Ca2Y3LuO8 (Cm) | r²SCAN | energy relative to the composition-weighted average of CaLu2O4 and CaY2O4 in their Cmcm forms 1.037 meV/atom